Calculated properties

- a single W adatom on Cu(111) with Pb in a quarter of its top layer: RPBE (remark: not checked against measurements; the adatom is metastable, as it's lower once it enters or rearranges the surface; functionals disagree on its spin; the added element's arrangement is assumed) hopping barrier along the easiest diffusion direction 0.773 eV, activation energy for adatom exchange with a surface atom 0.888 eV